Crystal	Case	Theory	Remark	Reaction energy Er for occupying the vacant O site from ½Cl2 (charge state going from 0 to +1, electron chemical potential at the CBM, negative if downhill) [eV]	Reaction energy Er for occupying the vacant O site from ½Cl2 (charge state going from +2 to +1, electron chemical potential at the CBM, negative if downhill) [eV]
one Cl atom replacing one O atom in a-InGaZnO4 at a reduced density of 4.75 g/cm³	O site with Ga–O = 1.83 Å, Zn–O = 2.00 Å and In–O = 2.06 Å before defect formation	HSE06 (relaxed in HSE06)	a learned potential made the glass; not checked against measurements; one site in one model	-1.96	-2.82